First-principles data

Compound & Symmetry & Method & Remark & Energy of mixing from La3Cu2 and La3Ni2 in the I4/mmm structure [meV/atom] \\
\hline
orthorhombic intermetallic La₆Cu₃Ni & No. 38 & MACE-MPA-0 (machine-learned potential) & doubtful: the cell and its end members may not have kept one structure & 3.507 \\